Computed values

crystal & case & theory & remark & result \\
\hline
slab model of the monoclinic Hf$_{0.5}$Zr$_{0.5}$O$_{2}$ (100) surface (P21/c, free-standing, 6 cation layers) & Hf/Zr in alternate layers, double-sided adsorption, 4 H$_{2}$O per side, cell area 27 Å² & HSE06 on r²SCAN+rVV10 geometries & this method missed its lab check; some molecules are loosely bound and turn easily; sensitive to the arrangement of H; the k-mesh can miss a band edge & ionisation energy from the bulk band edge (face with the higher vacuum level) 8.57 eV; bulk-referenced ionization potential on the side with the lower vacuum level 8.49 eV \\
slab model of the monoclinic HfO$_{2}$ (001) surface (P21/c, free-standing, 6 cation layers) & each surface carrying 1 added NH$_{3}$ per 26 Å² & one-shot HSE06 on r²SCAN+rVV10 orbitals and geometries & this method missed its lab check; sensitive to the arrangement of H; the k-mesh can miss a band edge & ionisation energy from the bulk band edge (face with the higher vacuum level) 7.26 eV; bulk-referenced ionization potential on the side with the lower vacuum level 7.08 eV \\
a free-standing (111) film of 5 cation layers cut from cubic (Fm-3m) ZrO2 & at -1.5% biaxial strain, bare, held to its symmetry & r²SCAN+rVV10 & not checked against measurements; keeps its phase only while its symmetry is held; the k-mesh can miss a band edge & IP (average of both sides) 7.37 eV; E$_{ea}$ averaged over the two sides 3.28 eV; calculated bandgap (counting any surface states) 4.09 eV \\
c-CeO$_{2}$(100) (fluorite, Fm-3m, free-standing slab, 6 cation layers) & each surface carrying 4 added H$_{2}$O per 29 Å² & HSE06 on r²SCAN+rVV10 geometries & not checked against measurements; some molecules are loosely bound and turn easily; sensitive to the arrangement of H; the k-mesh can miss a band edge & IP (average of both sides) 8.11 eV; E$_{ea}$ averaged over the two sides 4.55 eV; calculated bandgap (counting any surface states) 3.56 eV \\
a free-standing (11-20) film of 10 cation layers cut from wurtzite (P63mc) GaN & in-plane lattice relaxed, with areas as cut, bare & one-shot HSE06 on r²SCAN+rVV10 orbitals and geometries & this method missed its lab check; the k-mesh can miss a band edge & IP (bulk VBM, average of both sides) 6.63 eV \\
(001) slab in vacuum with 5 cation layers cleaved from bulk θ-Al$_{2}$O$_{3}$ (space group C2/m) & clean slab, indexed to a 11.8 × 2.9 × 5.6 Å bulk cell & r²SCAN+rVV10 & the same calculation in HSE06 missed its lab check; the k-mesh can miss a band edge & ionisation energy from the bulk band edge (face with the higher vacuum level) 8.55 eV; bulk-referenced ionization potential on the side with the lower vacuum level 8.21 eV \\
a free-standing (110) film of 2 cation layers cut from α-PbO2-type (Pbcn) TiO2 & indexed on a 4.5 × 5.5 × 4.9 Å cell, bare & r²SCAN+rVV10 & not checked against measurements; the k-mesh can miss a band edge & IP (average of both sides) 7.83 eV; E$_{ea}$ averaged over the two sides 4.53 eV; calculated bandgap (counting any surface states) 3.29 eV \\
β-Ga$_{2}$O$_{3}$ film (C2/m phase, (001) orientation, free-standing, 6 cation layers) & clean surfaces, biaxial strain ε = -2%, indices of the 12.2 × 3.0 × 5.8 Å bulk cell & one-shot HSE06 on r²SCAN+rVV10 orbitals and geometries & this method missed its lab check; the k-mesh can miss a band edge & IP (bulk VBM, average of both sides) 9.21 eV \\